Simulation summary

We ran HSE06+BSE on AgAsS4Sr [I-4, No. 82] and found that its binding energy of the lowest direct exciton is 0.765 eV and its energy of the lowest bright exciton is 2.348 eV. We ran HSE06+BSE on BaO8Sb2Si [C2/m, No. 12] and found that its binding energy of the lowest direct exciton is 0.910 eV, its energy of the lowest bright exciton is 3.077 eV and its refractive index at 589 nm with excitons is 1.939.